Compound	Symmetry	Method	Remark	Energy of mixing from AuBi and AuIn in the P63/mmc structure [meV/atom]
Au2BiIn	P-6m2	r2SCAN+SOC	doubtful	8.697